First-principles data

amorphous In-Ga-Zn oxide (In:Ga:Zn = 2:1:1), O atom (bonded to 1 In, 1 Ga and 1 Zn at 1.86 to 2.15 Å), defect-free, quenched sample 8 by r2SCAN meta-GGA (remark: such values missed their lab check; a learned potential made the glass; the sign means little, as η is near 1) -> ¹⁷O quadrupole coupling constant (C_Q) 5.58 MHz, ηQ 0.91
amorphous multicomponent oxide with In, Ga and Zn cations in a mole ratio of 2:1:3, O atom (bonded to 1 In and 2 Zn; 3.55 Å from the defect) at interstitial H (charge -1; as H on metal; nearest metals Ga at 1.6 Å, In at 2.1 Å, In at 2.9 Å, Zn at 3.4 Å and Ga at 3.7 Å) by LAK on r²SCAN geometries (remark: such values missed their lab check; a learned potential made the glass; usually not the lowest form at this charge; includes a lasting rearrangement of the glass) -> ¹⁷O quadrupole coupling constant (C_Q) 3.39 MHz
amorphous multicomponent oxide with In, Ga and Zn cations in a mole ratio of 2:3:1, O atom (bonded to 2 Ga at 1.77 to 1.82 Å), undefected host, quenched structure no. 7 by HSE06 on r²SCAN geometries (remark: such values missed their lab check; a learned potential made the glass) -> ¹⁷O quadrupole coupling constant (C_Q) 5.55 MHz
amorphous ternary oxide containing indium and gallium in a mole ratio of 1 to 5, O atom (bonded to 1 In and 2 Ga at 1.85 to 2.25 Å), undefected host, quenched structure no. 4 by r2SCAN meta-GGA (remark: such values missed their lab check; a learned potential made the glass) -> ¹⁷O quadrupole coupling constant (C_Q) 3.62 MHz, ηQ 0.52
amorphous In-Ga oxide (In:Ga = 2:1), O atom (bonded to 3 In and 1 Ga at 1.97 to 2.23 Å), defect-free, quenched sample 8 by HSE06 on r²SCAN geometries (remark: such values missed their lab check; a learned potential made the glass) -> ¹⁷O quadrupole coupling constant (C_Q) 1.69 MHz
amorphous ternary oxide containing indium and zinc in a mole ratio of 1 to 5, O atom (bonded to 2 In and 2 Zn; 2.67 Å from the defect) at an O vacancy holding one H (charge -1; as H on metal; the missing O was bonded to 1 In and 3 Zn; nearest metals Zn at 1.7 Å, Zn at 1.9 Å, In at 2.1 Å, Zn at 2.6 Å and Zn at 2.9 Å) by r2SCAN meta-GGA (remark: such values missed their lab check; a learned potential made the glass; it may ionize in a larger cell; metals trap two of the electrons, and in HSE06 such forms are almost never as stable as charge +1) -> ¹⁷O quadrupole coupling constant (C_Q) 3.33 MHz, ηQ 0.76
amorphous multicomponent oxide with In, Ga and Zn cations in a mole ratio of 10:1:1, O atom (bonded to 3 In; 3.34 Å from the defect) at interstitial H (charge -1; as H on metal; nearest metals In at 1.8 Å, In at 2.8 Å, Zn at 2.9 Å, Ga at 3.2 Å and In at 3.2 Å) by HSE06 on r²SCAN geometries (remark: such values missed their lab check; a learned potential made the glass; usually not the lowest form at this charge; includes a lasting rearrangement of the glass) -> ¹⁷O quadrupole coupling constant (C_Q) 5.48 MHz
amorphous Ga-Zn oxide (Ga:Zn = 5:1), O atom (neighbours Ga at 1.83 Å (which has 5 O), Ga at 1.86 Å (4 O), Ga at 1.92 Å (4 O); 2.37 Å from the defect) at an O vacancy holding one H (charge -1; as H on metal; the missing O was bonded to 2 Ga and 1 Zn; nearest metals Ga at 1.4 Å, Ga at 1.8 Å, Zn at 2.8 Å, Ga at 3.2 Å and Ga at 3.3 Å) by r2SCAN meta-GGA (remark: such values missed their lab check; a learned potential made the glass; metals trap two of the electrons) -> ¹⁷O quadrupole coupling constant (C_Q) 5.33 MHz, ηQ 0.29
amorphous In-Ga oxide (In:Ga = 3:1), O atom (bonded to 3 In and 1 Ga; 3.60 Å from the defect) at an O vacancy holding two H (charge 0; as two H on metals; the missing O was bonded to 3 In and 1 Ga; nearest metals Ga at 2.1 Å, In at 2.2 Å, In at 2.2 Å, In at 2.3 Å and In at 3.6 Å) by LAK on r²SCAN geometries (remark: such values missed their lab check; a learned potential made the glass) -> ¹⁷O quadrupole coupling constant (C_Q) -2.94 MHz
amorphous ternary oxide containing gallium and zinc in a mole ratio of 2 to 1, O atom (bonded to 3 Ga; 3.16 Å from the defect) at interstitial H (charge -1; as a hydroxyl; nearest metals Ga at 2.5 Å, Zn at 2.6 Å, Ga at 2.7 Å, Zn at 2.7 Å and Zn at 2.9 Å) by r2SCAN meta-GGA (remark: such values missed their lab check; a learned potential made the glass; metals trap two of the electrons; includes a lasting rearrangement of the glass) -> ¹⁷O quadrupole coupling constant (C_Q) 5.66 MHz, ηQ 0.12
amorphous ternary oxide containing indium and gallium in a mole ratio of 1 to 1, O atom (bonded to 3 In and 1 Ga; 3.54 Å from the defect) at an O vacancy (charge +2; the missing O was bonded to 1 In and 2 Ga; nearest metals Ga at 1.8 Å, Ga at 2.3 Å, In at 2.5 Å, In at 3.1 Å and In at 3.4 Å) by LAK on r²SCAN geometries (remark: such values missed their lab check; a learned potential made the glass) -> ¹⁷O quadrupole coupling constant (C_Q) 2.65 MHz
amorphous multicomponent oxide with In, Ga and Zn cations in a mole ratio of 4:1:1, O atom (bonded to 2 In and 1 Ga; 3.90 Å from the defect) at interstitial H (charge -1; as a hydroxyl; nearest metals In at 2.6 Å, In at 2.7 Å, In at 2.8 Å, Zn at 3.2 Å and In at 3.2 Å) by LAK on r²SCAN geometries (remark: such values missed their lab check; a learned potential made the glass; it may ionize in a larger cell; metals trap two of the electrons, and in HSE06 such forms are almost never as stable as charge +1) -> ¹⁷O quadrupole coupling constant (C_Q) 5.08 MHz